Calculated properties

| Crystal | Symmetry | Case | Theory | Remark | ²⁷Al isotropic hyperfine coupling constant [MHz] | Axial hyperfine coupling constant b of ²⁷Al with A∥ = a + 2b [MHz] |
|---|---|---|---|---|---|---|
| sapphire (Al2O3) | - | H(i)–Va(Al), charge -1, spin 1/2, about C1 symmetry, nucleus: Al with 6 O at 1.85 to 1.97 Å, 3.99 Å from the atom with the most spin | PBEsol on HSE06 geometries | the isotropic part lacks core polarization | 4.14 | 1.93 |
| 4H-SiC | P63mc | Al on Si's site next to interstitial C, 4H polytype, charge 0, spin 1/2, on the quasi-cubic site of Si, about Cs symmetry, nucleus: Al with 5 C at 1.94 to 2.17 Å, part of the defect, 2.17 Å from the atom with the most spin | r²SCAN on HSE06 geometries | the isotropic part lacks core polarization | -5.36 | -0.26 |
| wurtzite AlN | P63mc | interstitial C, charge 0, spin 1, about Cs symmetry, nucleus: Al with 4 N at 1.81 to 1.87 Å, 2.81 Å from the atom with the most spin | HSE06 hybrid DFT | the ground state is unsure; the isotropic part lacks core polarization | 40.2 | 3.90 |